With r²SCAN+rVV10, we obtain for a (010)-oriented monoclinic Ga3AsTe2Se surface [Cm] a γ_surf of 0.55 J m⁻².